First-principles data

Experiment gives AlN (P63mc) an ionisation energy of 9.5 eV (air-exposed epitaxial film, unchanged after sputter and anneal, synchrotron ARUPS).
Task: estimate the HSE06@PBE result for the (110) cubic AlN surface (#216) (6.2 Å film).
Answer: ionization energy 6.69 eV